Simulation summary

At the ωB97X-D3(BJ) level, the transition state of the gas-phase protolysis Ta(OH)2Cl3 + H2O → Ta(OH)3Cl2 + HCl (singlet path) shows a length of the Ta-Cl bond being cleaved of 2.83 Å, a bond order (Mayer) of the Ta–Cl bond undergoing cleavage of 0.35, a length of the H-O bond being cleaved of 1.48 Å, a bond order (Mayer) of the H–O bond undergoing cleavage of 0.21, a forming Ta–O bond length of 2.04 Å and a Ta–O Mayer bond order (forming bond) of 0.82. According to ωB97M-V/C-PCM//B3LYP-D4, the aqueous cleavage of the Si-Si bond of Si(SiH3)3-SiH3 (a cluster model of silicon) by HF with H3O⁺ (3 further explicit waters, etchant at 1 mol/L, its parts already together, direct path with no adduct) (remark: this method missed its lab check) has a ΔG of the reactant complex vs. separated reactants (25 °C) of 38.3 kJ/mol, a G(TS) − G(separated reactants) at 25 °C for forming Si-F, breaking Si-Si and transferring 3 H of 193.1 kJ/mol and a free energy of the product complex with respect to the isolated reactants at 25 °C of -25.3 kJ/mol. According to r2SCAN ΔSCF on HSE06 geometries, an added N atom (bonded to 1 H at 1.02 Å and 2 Si at 1.69 to 1.74 Å; 0.2 Å into the amorphous Si4O5N2 from the interface) at an O vacancy with added NH (charge 0; 0.2 Å into the amorphous Si4O5N2 from the interface) in a stack of Si4O5N2/Si(001) (remark: atoms' shifts narrowly missed their lab check; one small model of the interface) has a N 1s chemical shift from the average binding energy in the bulk-like region of the amorphous Si4O5N2 in the absence of the defect of -0.58 eV. At the DFT-r2SCAN level, a Pt interstitial defect (Pt_{i}) in hexagonal La2O3 (P-3m1, #164) (in the lowest-energy configuration along its migration path) (remark: a rival form or path lies close; not checked against measurements) shows a relaxation volume in charge state 0 of 27.7 Å^3.